Computed values

Q: What does DFT (r2SCAN) give for tetragonal O12Sr4Ta3V [P4/mnc]?
A: The density is 7.35 g/cm³, the energy above competing phases is 29 meV/atom, the cohesive energy is 6.68 eV/atom and the states at Fermi level is 0.13 per eV per atom.

Task: estimate the hybrid DFT (HSE06) result for orthorhombic As2Be3Li3P [Cmme].
Answer: calculated band gap 1.58 eV

Task: estimate the HSE06 with independent particles result for hexagonal AgO2Sc [P6_3/mmc] (wavelength: 193).
Answer: absorption coefficient at 193 nm on HSE06's bands 56.15 per μm, electronic permittivity by independent particles on HSE06's bands 4.52 and Abbe number on HSE06's bands 19.4

Q: What does DFT (r2SCAN) give for Sr3LaNi4H12 [Im-3m]?
A: The bulk modulus is 93 GPa.